HSE predicts that interstitial hydrogen in amorphous gallium zinc oxide (Ga:Zn = 5:1) (averaged across 4 hydroxyl sites whose O is coordinated to 1 Ga and 1 Zn) (remark: a learned potential made the glass; not checked against measurements) has a lowest one-hop O–O proton transfer barrier, q = +1 of 0.66 eV.
HSE predicts that an O vacancy holding one H in amorphous In-Ga oxide (In:Ga = 1:5) (site-averaged) (remark: a learned potential made the glass; not checked against measurements) has a lowest single-jump barrier, M–H → M′–H, charge +1 of 1.47 eV and a minimum one-step migration barrier of H from a metal cation to a lattice oxygen, giving OH, in the +1 charge state of 1.34 eV.
HSE gives oxygen vacancy in amorphous InGaZnO<sub>4</sub> (cooling rate 270 K/ps) (mean value for 4 oxygen sites, each adjacent to 1 indium, 1 gallium and 2 zinc atoms) (remark: a learned potential made the glass; not checked against measurements) an E<sub>m</sub>,min for one vacancy hop, q = +2 of 0.54 eV.
HSE gives interstitial H in amorphous Ga-Zn oxide (Ga:Zn = 1:1) (mean over 5 sites with 2 Ga around the hydroxyl's O) (remark: a learned potential made the glass; not checked against measurements) a lowest one-hop O–O proton transfer barrier, q = +1 of 0.68 eV.
HSE gives O-vacancy defect in an a-In-Ga-O film composition of In:Ga = 1:1 (atomic) (O coordination 1 In + 2 Ga, mean of 8 sites) (remark: a learned potential made the glass; not checked against measurements) an E<sub>m</sub>,min for one vacancy hop, q = +2 of 0.82 eV.
HSE gives interstitial hydrogen in amorphous indium zinc oxide (In:Zn = 5:1) (local coordination 2 In, mean of 13 sites) (remark: a learned potential made the glass; not checked against measurements; in r2SCAN it would probably ionise first at some sites; a larger cell would probably lower r2SCAN's barrier at some sites) a lowest single-jump barrier, M–H → M′–H, charge -1 of 0.86 eV.
HSE06 (relaxed in HSE06) predicts that H at an interstitial site in amorphous In-Ga-Zn oxide (In:Ga:Zn = 2:1:1 at. ratio) (site-averaged) (remark: a learned potential made the glass; not checked against measurements) has a lowest one-hop O–O proton transfer barrier, q = +1 of 0.73 eV.
HSE predicts that H at an interstitial site in amorphous In-Ga-Zn oxide (In:Ga:Zn = 1:3:2 at. ratio) (local coordination 1 Ga, mean of 3 sites) (remark: a learned potential made the glass; not checked against measurements; in r2SCAN it would probably ionise first at some sites; a larger cell would probably lower r2SCAN's barrier at some sites) has a minimum one-step migration barrier of H from a metal cation to a lattice oxygen, giving OH, in the -1 charge state of 1.17 eV.
HSE predicts that H at an interstitial site in amorphous In-Ga-Zn oxide (In:Ga:Zn = 1:1:2 at. ratio) (mean over 3 sites in a 1 In + 1 Ga environment) (remark: a learned potential made the glass; not checked against measurements; in r2SCAN it would probably ionise first at some sites) has a lowest single-jump barrier, M–H → M′–H, charge -1 of 0.62 eV.
HSE06 (relaxed in HSE06) gives an O vacancy holding one H in amorphous In-Ga oxide (In:Ga = 2:1) (site-averaged) (remark: a learned potential made the glass; not checked against measurements; in r2SCAN it would probably ionise first at some sites) a lowest single-jump barrier, M–H → M′–H, charge +1 of 1.72 eV and a minimum one-step migration barrier of H from a metal cation to a lattice oxygen, giving OH, in the +1 charge state of 1.27 eV.
DD-PBE0 gives O-site vacancy in the amorphous phase of In<sub>2</sub>O<sub>3</sub> (site-averaged) (remark: a learned potential made the glass; not checked against measurements) an E<sub>m</sub>,min for one vacancy hop, q = +2 of 0.61 eV.
DD-PBE0 gives an O vacancy holding one H in amorphous In-Zn oxide (In:Zn = 1:1) (site-averaged) (remark: a learned potential made the glass; not checked against measurements; only 9 of 21 sites gave a value; in r2SCAN it would probably ionise first at some sites) a lowest single-jump barrier, M–H → M′–H, charge +1 of 1.39 eV.
HSE predicts that interstitial hydrogen in amorphous indium zinc oxide (In:Zn = 1:5) (local coordination 2 Zn, mean of 9 sites) (remark: a learned potential made the glass; not checked against measurements; in r2SCAN it would probably ionise first at some sites; a larger cell would probably lower r2SCAN's barrier at some sites) has a lowest single-jump barrier, M–H → M′–H, charge -1 of 0.91 eV.
HSE predicts that interstitial H in amorphous In-Ga-Zn oxide (In:Ga:Zn = 2:3:1) (mean over 8 sites with 1 In + 1 Ga around the site) (remark: a learned potential made the glass; not checked against measurements; in r2SCAN it would probably ionise first at some sites) has a lowest single-jump barrier, M–H → M′–H, charge -1 of 1.01 eV.
HSE gives H at an interstitial site in amorphous In-Ga-Zn oxide (In:Ga:Zn = 1:2:1 at. ratio) (averaged across 5 hydroxyl sites whose O is coordinated to 1 Ga and 1 Zn) (remark: a learned potential made the glass; not checked against measurements) a lowest one-hop O–O proton transfer barrier, q = +1 of 0.63 eV.
HSE gives interstitial hydrogen in amorphous indium zinc oxide (In:Zn = 2:1) (mean over 8 sites with 3 In around the hydroxyl's O) (remark: a learned potential made the glass; not checked against measurements) a lowest one-hop O–O proton transfer barrier, q = +1 of 0.73 eV.